tin at the symmetric [$\bar{1}$11] tilt boundary Σ7 (321) of fcc iridium, substituting for Ir, 1.21 solute atoms per nm² | PBEsol + spin-orbit coupling + Landauer transport (remark: the same calculation in r2SCAN missed its lab check on pure metals' clean boundaries; may not be converged) | solute-induced increase in specific grain boundary resistance: 0.014 fΩ m² | specific resistance: 0.757 fΩ m² | ⟨R⟩, average electron reflection probability: 59.2 % | G/A (Landauer): 0.7813 ×10¹⁵ S/m²
Zn-decorated (11$\bar{2}$4)[1$\bar{1}$00] symmetric tilt grain boundary in hcp Ru, substituting for Ru, 1.55 solute atoms per nm² | LAK + Landauer transport (remark: the same calculation in r2SCAN missed its lab check on pure metals' clean boundaries; may not be converged) | solute-induced increase in specific grain boundary resistance: -0.061 fΩ m² | specific resistance: 0.688 fΩ m² | ⟨R⟩, average electron reflection probability: 54.9 % | G/A (Landauer): 0.7974 ×10¹⁵ S/m²
S substituting for Al at the Σ5 (310)[001] symmetric tilt grain boundary in θ-CuAl2, 2.2 solute atoms per nm² | r2SCAN + Landauer transport (remark: this method missed its lab check on pure metals' clean boundaries; may include another fault beside the boundary; may not be converged) | solute-induced increase in specific grain boundary resistance: 0.337 fΩ m² | specific resistance: 0.839 fΩ m² | ⟨R⟩, average electron reflection probability: 43.7 % | G/A (Landauer): 0.5205 ×10¹⁵ S/m²
Σ3 (112)[1$\bar{1}$0] symmetric tilt grain boundary in L1₂ Al$_3$Sc with Ni at the Al site, 1.22 solute atoms per nm² | r2SCAN + Landauer transport (remark: this method missed its lab check on pure metals' clean boundaries; may not be converged) | solute-induced increase in specific grain boundary resistance: 0.31 fΩ m² | specific resistance: 2.09 fΩ m² | ⟨R⟩, average electron reflection probability: 54.0 % | G/A (Landauer): 0.2585 ×10¹⁵ S/m²
Al at the Σ3 [1$\bar{1}$0] symmetric tilt grain boundary with (111) boundary plane in bcc W, substituting for W, 5.75 solute atoms per nm² | PBEsol + Landauer transport (remark: the same calculation in r2SCAN missed its lab check on pure metals' clean boundaries; the solute changed the boundary's structure; may not be converged) | solute-induced increase in specific grain boundary resistance: 0.73 fΩ m² | specific resistance: 2.14 fΩ m² | ⟨R⟩, average electron reflection probability: 66.5 % | G/A (Landauer): 0.3111 ×10¹⁵ S/m²
Cu at the Σ3 (112)[1-10] symmetric tilt grain boundary in fcc Rh, substituting for Rh, 1.41 solute atoms per nm² | LAK + Landauer transport (remark: the same calculation in r2SCAN missed its lab check on pure metals' clean boundaries; may not be converged) | solute-induced increase in specific grain boundary resistance: 0.033 fΩ m² | specific resistance: 0.381 fΩ m² | ⟨R⟩, average electron reflection probability: 47.0 % | G/A (Landauer): 1.236 ×10¹⁵ S/m²
F at the Σ5(001) twist GB in fcc Cu, substituting for Cu, 3.13 solute atoms per nm² | LAK + Landauer transport (remark: the same calculation in r2SCAN missed its lab check on pure metals' clean boundaries; the solute changed the boundary's structure; may not be converged) | solute-induced increase in specific grain boundary resistance: 0.302 fΩ m² | specific resistance: 0.458 fΩ m² | ⟨R⟩, average electron reflection probability: 33.6 % | G/A (Landauer): 0.7328 ×10¹⁵ S/m²